Computed values

- GaAl7As8 in Amm2, Hg substituting for Al (site 4 of 4), 1 in 21: AM05 (remark: doubtful: it includes the strain energy of another functional's geometry) substitution energy 1.3 eV
- filled β-Mn-type Mo<sub>3</sub>Ni<sub>2</sub>N, neutral C in an interstitial position, 24-site supercell: HSE (remark: doubtful: the average over energy may be far from the value at the Fermi level itself, and can even change the other way) density of states N(E) averaged over approximately E<sub>F</sub> ± 0.4 eV 0.351 states/eV per atom
- Cu2 Te1 Y2 in P-6m2, #187, Co replacing Cu (site 2 of 2), 1/12 substitution: GGA-PBEsol substitution energy 0.2 eV
- Hg2 Se3 Zn1 in P3m1, #156, (11-20) surface plane, 8.4 Å slab: r²SCAN valence band maximum below the vacuum level 5.7 eV
- sodalite-type Cd<sub>4</sub>Al<sub>6</sub>O<sub>12</sub>Te, Si replacing Al, 1/12 substitution: N12-SX calculated max. energy gap near E<sub>F</sub> 3.473 eV, max. atomic spin moment m<sub>s</sub> 0.039 μB
- Cu1 Rh2 in P-3m1, #164, neutral Cu-on-Rh antisite defect, 27-site supercell: optPBE-vdW density of states N(E) averaged over approximately E<sub>F</sub> ± 0.4 eV 1.204 states/eV per atom
- O11 Sr1 Ta4 in P6<sub>3</sub>22, #182, Cr replacing Ta (site 1 of 2), 1/8 substitution: HSE substitution energy 6.7 eV
- Pt5 Rh1 in Cmmm, #65, (100) surface plane, 9.7 Å slab: GGA-PBEsol surface formation energy 2.3 J m⁻²